Calculated properties

[r2SCAN] rhombohedral CuLuO2 [R-3m], biaxial ε∥ = -1%, (10-10) plane: energy relative to the unstrained cell = 2.695 meV/atom, mean in-plane stress, positive in tension = -3.016 GPa
[SevenNet-0 (machine-learned potential)] tetragonal InK3I4 [I4/mmm], +3% axial strain along [100] at fixed cross-section: energy relative to the unstrained cell = 3.001 meV/atom, uniaxial stress, positive in tension = 0.649 GPa
[PBEsol] orthorhombic BaO2 [Cmcm], uniaxial strain ε = -2.4% along [010]: energy relative to the unstrained cell = 0.154 meV/atom, uniaxial stress, positive in tension = -0.097 GPa
[r2SCAN] wurtzite ZnS, +2% biaxial strain in (10-10), no Poisson relaxation: energy relative to the unstrained cell = 8.348 meV/atom, mean in-plane stress, positive in tension = 3.452 GPa